DFT results

CeNI, nanosheet by PBEsol -> electron affinity 4.7 eV
tetragonal Hf$_{3}$Nb$_{3}$Ru$_{4}$Ir$_{2}$ intermetallic (No. 123) by r2SCAN+rVV10 -> formation energy -0.5 eV/atom